First-principles data

| Compound | Symmetry | Case | Functional | Result |
|---|---|---|---|---|
| Ta5CN4 | P-6m2 | F substituting for N (site 2 of 2), 1 in 16 | r²SCAN+SOC | ΔE<sub>sub</sub> 1.9 eV |
| Pd<sub>3</sub>Np | Pm-3m, No. 221 | substitutional zinc on the palladium site (Zn<sub>Pd</sub>), substitution level 1/24 | DFT-PBEsol | electronic DOS in a window of about ±0.4 eV centered on the Fermi energy 1.777 states/eV per atom; total spin magnetic moment of the cell 0.000 μB; largest single-site spin moment (m<sub>max</sub>) 3.260 μB |